{"formula": "In2Ga3AsSb4", "sg": "R3m", "xc": "DFT (PBEsol)", "elastic stiffness coefficient c44 [GPa]": 23.67, "polycrystalline Poisson's ratio ν (Hill average)": 0.276, "HV (empirical estimate) [GPa]": 3.958, "longitudinal wave velocity of the polycrystalline aggregate [km/s]": 3.888, "aggregate shear-wave velocity VS [km/s]": 2.163, "Debye temperature (elastic) [K]": 231.7}